According to r2SCAN+rVV10, the silver bismuth arsenide Ag45Bi30As2 in P-1 has a density of 10.12 g/cm³, an energy above competing phases of 36 meV/atom, a cohesive energy of 2.89 eV/atom and a states at Fermi level of 0.23 per eV per atom.